Computed values

r2SCAN+rVV10 predicts that Ta_6 on clean Si(100)-p(2×2) with buckled dimers (remark: this method missed its lab check; reactions weren't searched for, so a lower one may exist) has an energy of the surface-bond-breaking configuration relative to the lowest-energy intact configuration of -0.39 eV.